First-principles data

formula, space group, case, method, remark, electron effective mass [m_e]
LiSb3O4Br2, Amm2, "(100) biaxial strain, ε∥ = +2%, ε⊥ = 0", PBEsol, -, 0.51
YAgSe2, P-42_1m, -, MS-B86bl, -, 0.35
PbSnS2, Amm2, +1% biaxial strain in the (001) plane, rSCAN, -, 0.22
C3H3ClN2O3, P2_1/m, -, HSE06+D3(BJ), -, 3.69
NaFeAlH6, P312, "(0001) biaxial strain, ε∥ = +1.5%, ε⊥ = 0", r²SCAN, -, 1.09
Se2S, P2_1, pressurized to 8 GPa, rev-vdW-DF2, -, 0.34
Li2BaGeS3Se, Cm, -, HSE06, -, 0.41
BaZrPbO5, C2/c, "(100) biaxial strain, ε∥ = +1%, ε⊥ = 0", r²SCAN, -, 0.41
Xe, P6_3/mmc, -, r²SCAN+D4, -, 0.41
ordered Sn0.5Ge1.5O3, R3, -, rev-vdW-DF2, doubtful, 1.30
RbCdSbCl6, P312, -, r²SCAN, doubtful, 1.27
Ca2TeF2, P-3m1, -, r²SCAN+SOC, -, 0.55
SnSi4Ge5, Imm2, -, r²SCAN, -, 0.26
ordered Ga0.8Al0.2As0.6Sb0.4, Imm2, pressurized to 2 GPa, HLE16, -, 0.05
GeSi5, P2/c, -, MS2, doubtful, 0.33
Sn4H8N2S2, C2/c, "(001) biaxial strain, ε∥ = +2%, ε⊥ = 0", r²SCAN+rVV10, -, 0.69
Zn6SSe2Te3, Pmm2, -, r²SCAN, -, 0.14
ordered PbS0.4Se0.2Te0.4, I4mm, "(110) biaxial strain, ε∥ = +3%, ε⊥ = 0", r²SCAN, -, 0.72
wurtzite MgSe, P63mc, -, r²SCAN, -, 0.22
PbZrO3, P2_1/m, uniaxial strain ε = -2.4% along [010], r²SCAN, -, 0.60
RbCaSbCl6, P312, -, r²SCAN, -, 1.24
LaYO3, P-6m2, (0001)-plane biaxial strain: -1.6%, LDA, -, 0.52
NaBaHgBi, F-43m, +1% biaxial strain in the (111) plane, HSE06, doubtful, 0.36
PNO, Cc, -, mTASK, -, 1.12
SrPbH2O2ClBr, P3m1, -, LDA, -, 0.44
Sr4Ga6O12S, I-43m, -, GLLB-SC, -, 0.48
TiPd2O6, P-31m, -, r²SCAN, -, 0.67
tetragonal CaTiO3, I4/mcm, uniaxial strain ε = -0.75% along [001], SCAN, doubtful, 0.86
CH4N2Se, P21212, at 3 GPa, HSE06+D3, -, 1.10
CaCu2Te2, P-3m1, -, PBEsol, -, 0.42
3R-AgGaO2, -, uniaxial strain ε = +0.8% along [0001], r²SCAN, -, 0.34
RbPbRhF6, F-43m, -, WC, -, 0.69